First-principles data

HSE06 on r2SCAN geometries gives an O atom (neighbours Ga at 1.85 Å (which has 2 O), Zn at 2.00 Å (4 O), In at 2.20 Å (6 O), In at 2.36 Å (6 O); 3.06 Å from the defect) at an O vacancy holding one H (charge 0; as H on metal; the missing O was bonded to 2 In and 1 Ga; nearest metals Ga at 1.7 Å, In at 2.0 Å, In at 2.4 Å, Ga at 3.3 Å and Zn at 3.4 Å) in amorphous InGaZnO4 quenched at 3 K/ps (remark: a learned potential made the glass; it may ionize in a larger cell; this form is never the stable one in HSE06) an integrated s spin density within the atom's PAW sphere of 0.006 electrons and a p-orbital spin population in the atom's PAW sphere of 0.045 electrons.
DFT-r2SCAN gives an O atom (neighbours Ga at 1.97 Å (which has 5 O), Zn at 2.01 Å (4 O), In at 2.19 Å (4 O), In at 2.27 Å (4 O); 2.77 Å from the defect) at an O vacancy with one H 3.5 Å away (charge 0; as H on metal; the missing O was bonded to 3 In; the metals nearest to the vacant site are In at 2.0 Å, In at 2.3 Å, In at 2.5 Å, In at 2.8 Å and Zn at 3.4 Å) in amorphous indium gallium zinc oxide with an atomic ratio of In:Ga:Zn = 5:1:6 (remark: a learned potential made the glass; it may ionize in a larger cell; this form is never the stable one in HSE06) an integrated s spin density within the atom's PAW sphere of 0.006 electrons and a p-orbital spin population in the atom's PAW sphere of 0.057 electrons.
DFT-r2SCAN predicts that an O atom (neighbours Ga at 1.83 Å (which has 3 O), Ga at 1.88 Å (4 O), In at 2.47 Å (6 O); 3.23 Å from the defect) at an O vacancy (charge +1; the missing O was bonded to 1 In and 2 Ga; nearest metals Ga at 1.8 Å, In at 2.0 Å, Ga at 2.2 Å, Zn at 3.0 Å and In at 3.2 Å) in amorphous indium gallium zinc oxide with an atomic ratio of In:Ga:Zn = 2:3:1 (remark: a learned potential made the glass; this form is never the stable one in HSE06) has an integrated s spin density within the atom's PAW sphere of 0.005 electrons and a p-orbital spin population in the atom's PAW sphere of 0.050 electrons.
DFT-r2SCAN gives an In atom (neighbours O at 2.10, 2.14, 2.15, 2.16 and 2.36 Å; nearest metal In at 3.23 Å; 3.93 Å from the defect) at an O vacancy with one H 3.6 Å away (charge 0; as H on metal; the missing O was bonded to 2 In and 2 Zn; the metals nearest to the vacant site are In at 1.9 Å, In at 2.2 Å, Zn at 2.3 Å, Zn at 2.5 Å and In at 3.5 Å) in amorphous indium gallium zinc oxide with an atomic ratio of In:Ga:Zn = 1:1:4 (remark: a learned potential made the glass; it may ionize in a larger cell; this form is never the stable one in HSE06) an integrated s spin density within the atom's PAW sphere of 0.002 electrons, a p-orbital spin population in the atom's PAW sphere of 0.000 electrons and a d-projected spin population within the atomic PAW sphere of 0.000 electrons.
DFT-r2SCAN predicts that a Zn atom (neighbours O at 1.87, 1.95, 1.97 and 2.04 Å; nearest metal Ga at 2.95 Å; 4.42 Å from the defect) at an O vacancy holding one H (charge 0; as H on metal; the missing O was bonded to 3 Ga; nearest metals Ga at 1.7 Å, Ga at 2.0 Å, Ga at 2.0 Å, Zn at 3.5 Å and Ga at 3.5 Å) in amorphous gallium-zinc oxide (2:1 Ga:Zn) (remark: a learned potential made the glass; this form is never the stable one in HSE06) has an integrated s spin density within the atom's PAW sphere of 0.004 electrons, a p-orbital spin population in the atom's PAW sphere of 0.003 electrons and a d-projected spin population within the atomic PAW sphere of 0.001 electrons.
DFT-r2SCAN gives an O atom (neighbours Ga at 1.84 Å (which has 4 O), Ga at 1.92 Å (5 O), In at 2.15 Å (4 O); 5.39 Å from the defect) at an O vacancy holding one H (charge 0; as H on metal; the missing O was bonded to 3 Ga and 1 Zn; nearest metals Ga at 1.7 Å, Ga at 1.9 Å, Ga at 2.5 Å, Zn at 2.7 Å and Ga at 3.6 Å) in amorphous indium gallium zinc oxide with an atomic ratio of In:Ga:Zn = 1:4:1 (remark: a learned potential made the glass; it may ionize in a larger cell; this form is never the stable one in HSE06) an integrated s spin density within the atom's PAW sphere of 0.010 electrons and a p-orbital spin population in the atom's PAW sphere of 0.079 electrons.
LAK on r2SCAN geometries predicts that an O atom (neighbours In at 2.16 Å (which has 3 O), In at 2.20 Å (5 O), In at 2.21 Å (6 O), In at 2.44 Å (5 O); 2.79 Å from the defect) at an O vacancy with one H 3.3 Å away (charge 0; as H on metal; the missing O was bonded to 1 In and 2 Zn; the metals nearest to the vacant site are In at 2.0 Å, In at 2.0 Å, In at 2.6 Å, In at 2.7 Å and In at 3.8 Å) in amorphous indium-zinc oxide (2:1 In:Zn) (remark: a learned potential made the glass; it may ionize in a larger cell; this form is never the stable one in HSE06) has an integrated s spin density within the atom's PAW sphere of 0.005 electrons and a p-orbital spin population in the atom's PAW sphere of 0.054 electrons.
LAK on r2SCAN geometries predicts that a Ga atom (neighbours O at 1.89, 1.90 and 1.93 Å; nearest metal Ga at 2.99 Å; 2.29 Å from the defect) with the most spin in its sphere at an O vacancy holding one H (charge 0; as H on metal; the missing O was bonded to 4 Ga; nearest metals Ga at 1.7 Å, Ga at 2.2 Å, Ga at 2.2 Å, Ga at 2.3 Å and Ga at 3.4 Å) in Ga2O3 in the amorphous state (remark: a learned potential made the glass; this form is never the stable one in HSE06) has an integrated s spin density within the atom's PAW sphere of 0.254 electrons, a p-orbital spin population in the atom's PAW sphere of 0.123 electrons and a d-projected spin population within the atomic PAW sphere of -0.010 electrons.
DFT-r2SCAN predicts that an In atom (neighbours O at 2.09, 2.09, 2.28 and 2.34 Å; nearest metal Zn at 3.00 Å; 1.6 Å from the defect) with the most spin in its sphere at an O vacancy with one H 4.7 Å away (charge 0; as H on metal; the missing O was bonded to 1 In and 2 Zn; the metals nearest to the vacant site are In at 1.6 Å, Zn at 2.2 Å, Zn at 2.4 Å, Zn at 3.1 Å and Ga at 3.4 Å) in amorphous In-Ga-Zn oxide (In:Ga:Zn = 1:1:2) (remark: a learned potential made the glass; it may ionize in a larger cell; this form is never the stable one in HSE06) has an integrated s spin density within the atom's PAW sphere of 0.105 electrons, a p-orbital spin population in the atom's PAW sphere of 0.066 electrons and a d-projected spin population within the atomic PAW sphere of 0.009 electrons.
HSE06 on r2SCAN geometries predicts that a Ga atom (neighbours O at 1.82, 1.84, 1.87 and 1.93 Å; nearest metal Ga at 3.03 Å; 3.8 Å from the defect) at an O vacancy holding one H (charge 0; as H on metal; the missing O was bonded to 3 Ga; nearest metals Ga at 1.8 Å, Ga at 1.9 Å, Ga at 2.5 Å, Ga at 3.0 Å and Zn at 3.0 Å) in amorphous Ga-Zn oxide (Ga:Zn = 5:1) (remark: a learned potential made the glass; this form is never the stable one in HSE06) has an integrated s spin density within the atom's PAW sphere of -0.002 electrons, a p-orbital spin population in the atom's PAW sphere of -0.001 electrons and a d-projected spin population within the atomic PAW sphere of 0.001 electrons.
HSE06 on r2SCAN geometries gives an O atom (neighbours Ga at 1.80 Å (which has 3 O), In at 2.10 Å (6 O), In at 2.24 Å (7 O); 2.86 Å from the defect) at an O vacancy with one H 2.4 Å away (charge 0; as H on metal; the missing O was bonded to 2 In and 1 Ga; the metals nearest to the vacant site are Ga at 1.7 Å, In at 2.0 Å, In at 2.6 Å, In at 3.1 Å and Ga at 3.5 Å) in amorphous In-Ga oxide (In:Ga = 1:2) (remark: a learned potential made the glass; this form is never the stable one in HSE06) an integrated s spin density within the atom's PAW sphere of 0.006 electrons and a p-orbital spin population in the atom's PAW sphere of 0.049 electrons.
HSE06 on r2SCAN geometries predicts that a Ga atom (neighbours O at 1.84, 1.85 and 1.89 Å; nearest metal Zn at 2.94 Å; 1.62 Å from the defect) with the most spin in its sphere at an O vacancy with one H 3.2 Å away (charge 0; as H on metal; the missing O was bonded to 2 Ga and 1 Zn; the metals nearest to the vacant site are Ga at 1.6 Å, Zn at 1.7 Å, Zn at 2.6 Å, Ga at 3.1 Å and Ga at 3.2 Å) in amorphous gallium-zinc oxide (1:1 Ga:Zn) (remark: a learned potential made the glass; this form is never the stable one in HSE06) has an integrated s spin density within the atom's PAW sphere of 0.106 electrons, a p-orbital spin population in the atom's PAW sphere of 0.123 electrons and a d-projected spin population within the atomic PAW sphere of 0.008 electrons.